Simulation summary

Crystal  Space group  Method  Electron occupation of the 6d subshell per neptunium atom  Mean energy of the filled neptunium 6d states measured from the Fermi level [eV]  Electron occupation of the 5f subshell per neptunium atom  Mean energy of the filled neptunium 5f states measured from the Fermi level [eV]  Electron occupation of the 3p subshell per silicon atom  Mean energy of the filled silicon 3p states measured from the Fermi level [eV]
NpBe2Si2  P4/nmm, no. 129  r2SCAN  2.6  -3.97  4.2  -1.14  2.5  -4.05